{"compound": "one additional Br atom incorporated in an amorphous TaN matrix", "system": "mean over cells", "method": "DFT (r2SCAN)", "remark": "not checked against measurements; a saddle's energy may be too low, if the glass itself settled; a site's energy may be too low, if the glass itself settled; a most stable site has a host atom moved to another place, and a lower one may have been missed; a cell of the glass isn't fully settled; the settled glass's own saddles weren't calculated, which makes the barrier unsure; a learned potential made the glass", "ZPE contribution to the diffusion activation energy [eV]": 0.00}